First-principles data

According to optB86b-vdW, sodium platinum sulfide (NaPt2S3) (space group P-3m1, no. 164) has a volume of 20.2 Å³ per atom.

At the r²SCAN, harmonic level, K2Hf3O6(O2) (space group P21/m) shows a lowest optical phonon at Γ (negative if imaginary) by r2SCAN of 64 cm⁻¹, a highest phonon at Γ without the LO shift by r2SCAN of 938 cm⁻¹, a lowest phonon among the waves that double the cell (negative if imaginary) by r2SCAN of 22 cm⁻¹, a most imaginary phonon (negative, or 0 if there is none) by r2SCAN of 0 cm⁻¹, a top of the phonon spectrum by r2SCAN of 940 cm⁻¹ and a mean phonon frequency by r2SCAN of 322 cm⁻¹.